DFT results

* WMo3Te8 [Pmm2]: rev-vdW-DF2 (remark: doubtful) electron band mass 0.48 m_0
* Ge2Sc2O5 [P-3m1, trigonal]: rev-vdW-DF2 electron band mass 0.63 m_0
* ZnZrI6 [R3, rhombohedral]: DFT-LDA electron band mass 0.54 m_0
* tetragonal barium metatitanate, (100) biaxial strain, ε = -3%: LAK electron band mass 0.72 m_0; vs observed: BaTiO3 (P4mm): electron mass 6.5 m_e (n-type)